Calculated properties

Crystal, Symmetry, Functional, Calculated band gap [eV]
Li₂ZnSnTe₄, "I-4, tetragonal", HSE06, 1.80
MgPa2O6, Immm, HSE06, 4.48
CaPdO₂, "C2/m, monoclinic", DD-RSH-CAM with spin-orbit coupling, 3.92
ZnMn₂WN₄, "P-42m, tetragonal", HSE06, 2.42
stannite Cu₂CdSnTe₄, -, HSE06+D3, 0.86
BaPdF₄, "I4/mcm, tetragonal", HSE06, 3.75
KMg₃GeAs, "P4/nmm, tetragonal", HSE06, 1.18
InGaSe₃, "P3m1, trigonal", evGW0, 1.58
ZnTeO4, Cmmm, HSE06, 2.20
Sr2AgO3, Cmcm, HSE06, 1.93
SrCrRhO₄, "Pnma, orthorhombic", HSE06, 3.21
cubic K₂LiAlH₆, -, HSE06, 3.56